DFT-LDA predicts that Ir8Ge (I4/mmm) (remark: doubtful: it includes the strain energy of another functional's geometry) has a ΔEf of 0.09 eV per atom.
rVV10 gives C₂₄H₂₀ClNO₂Te₂ (#2) a mean atomic volume of 11.0 A^3/atom.
HSE06 hybrid DFT predicts that LaPS (#62) (-1.5% uniaxial strain along [100]) has a mean atomic volume of 22.7 A^3/atom.
MACE-MPA-0 (machine-learned potential) gives Au6Cu5 (Immm) a mean atomic volume of 15.9 A^3/atom.
PET-MAD-S 1.6 (machine-learned potential) gives La₂YSbAs (#26) a lowest optical-branch frequency at the BZ center (negative for an imaginary mode) of 67.07 1/cm.
DFT (PBEsol) predicts that BaPbSn₂O₆ (#25) (-1.5% biaxial strain in the (010) plane) has a mean atomic volume of 13.6 A^3/atom.
TM gives Al₃N₂As (#36) an electron effective mass m* of 0.34 m₀.
DFT (PBEsol) predicts that Nb₂Ti₃Mo₄ (#164) has a ΔEf of -0.11 eV per atom.